DFT results

mBEEF predicts that a (100) slab of Mg2Si (magnesium silicide) [P4/nmm] (10.3 Å film) has a density of states within about 0.2 eV of the Fermi energy of 0.272 states/eV per atom.
HSEsol gives a (110)-oriented MgPtCuIn surface [F-43m] (4.5 Å film) a density of states within about 0.2 eV of the Fermi energy of 0.430 states/eV per atom.
GGA-PBEsol predicts that a (10-11)-oriented Ta6Ru7 surface [R-3m] (4.4 Å film) has a density of states within about 0.2 eV of the Fermi energy of 1.141 states/eV per atom.
GGA-PBEsol gives a thin (0001)-oriented layer of Li (lithium) (about 15 Å thick, with Mn for the outermost Li) a density of states within about 0.2 eV of the Fermi energy of 0.695 states/eV per atom, a spin polarisation near the Fermi level of -33.52 % and a maximum local spin moment of 3.935 Bohr magnetons.
In experiments on CoPd3 (phase not stated), the ordered moment is 1.92 μB (for Co, neutron diffraction). GGA-PBEsol gives CoPd3 [I4/mmm] a density of states within about 0.2 eV of the Fermi energy of 1.115 states/eV per atom, an avg. Fermi velocity vF of 2.990 10⁵ m/s, a spin polarisation near the Fermi level of -60.10 % and a maximum local spin moment of 2.092 Bohr magnetons.
r²SCAN gives a (100)-oriented WRh3 surface [Pmmn] (8.6 Å film) a density of states within about 0.2 eV of the Fermi energy of 1.054 states/eV per atom.
GGA-PBEsol gives MnAu6Ag2 [C2/m] a density of states within about 0.2 eV of the Fermi energy of 0.303 states/eV per atom, a spin polarisation near the Fermi level of -7.57 % and a maximum local spin moment of 4.069 Bohr magnetons.
TM predicts that a (110)-oriented LaNi2GeSb surface [P4/nmm] (8.6 Å film) has a density of states within about 0.2 eV of the Fermi energy of 0.701 states/eV per atom.
r²SCAN gives a (100)-oriented Ti2TaMo6 surface [C2/m] (7.7 Å film) a density of states within about 0.2 eV of the Fermi energy of 1.036 states/eV per atom.
HSE03 predicts that a (110)-oriented NiAu3 surface [P4/mmm] (6.1 Å film) (remark: doubtful) has a density of states within about 0.2 eV of the Fermi energy of 0.457 states/eV per atom.
r²SCAN predicts that Sr5Mg4Zn [P4/mmm] has a density of states within about 0.2 eV of the Fermi energy of 0.798 states/eV per atom.
GGA-PBEsol gives a (100)-oriented HfZrTi2As2 surface [I4mm] (7.5 Å film) a density of states within about 0.2 eV of the Fermi energy of 1.067 states/eV per atom.